{"compound": "Al2NP", "space_group": "P-4m2", "system": "-1.6% uniaxial strain along [100]", "method": "DFT (LDA)", "strain energy [meV atom⁻¹]": 1.462, "longitudinal stress in uniaxial tension (+) or compression (−) [GPa]": -1.987, "free-carrier plasma energy averaged over all directions [eV]": 1.918, "direction-averaged resistivity scaling figure of merit (ρ0λ) [10⁻¹⁶ Ω m²]": 62.44}
{"compound": "cesium rubidium vanadium nitride (CsRbV₂N₄)", "space_group": "No. 216", "system": "+2% uniaxial strain along [110]", "method": "PET-OMAD-S (machine-learned potential)", "strain energy [meV atom⁻¹]": 2.356, "longitudinal stress in uniaxial tension (+) or compression (−) [GPa]": 2.163}
{"compound": "TiTaNi2Al4", "space_group": "Pmm2", "system": "-3% uniaxial strain along [001], other dimensions held", "method": "PET-OMat-S (machine-learned potential)", "strain energy [meV atom⁻¹]": 9.499, "longitudinal stress in uniaxial tension (+) or compression (−) [GPa]": -7.149}
{"compound": "CsSiS₃", "space_group": "No. 2", "system": "-1.5% uniaxial strain along [100]", "method": "DFT-r2SCAN", "strain energy [meV atom⁻¹]": 1.613, "longitudinal stress in uniaxial tension (+) or compression (−) [GPa]": -1.199}